Compound & System & Theory & Remark & Zr 3d5/2 BE (vs. E_vac of the adsorbate-free surface, one-point calibration to experiment) [eV] \\
\hline
bare (-111) surface of monoclinic ZrO₂ & surface Zr atom (bonded to 6 O, and to F of the adsorbate; 1.2 Å below the adsorbate-free surface's top heavy atom) beside reacted F2 (split into 2 × F (on Zr)), adsorption density 0.75 nm⁻² & PBEsol ΔSCF on r2SCAN+rVV10 geometries & its lab check passed, but had no case like this; its calibration, in a metal, may not carry over; other products may be lower; less sure for a transition metal in a compound & 186.78 \\